According to r2SCAN, tetragonal Ru2Be2Ga (space group P4/mbm) has a volume per atom of 11.0 Å³/atom. At the HSE06 level, monoclinic Pr2Te4O11 (space group C2/c) (remark: without LO-TO splitting) shows a highest optical phonon frequency at Γ of 813 cm⁻¹.